sodium yttrium oxide (NaYO2) (R3m) was studied in HSE06, where its calculated electronic band gap equals 5.58 eV.
EuNi5As3 (Cmcm) was studied in r2SCAN, where its V/N equals 14.7 Å³ per atom.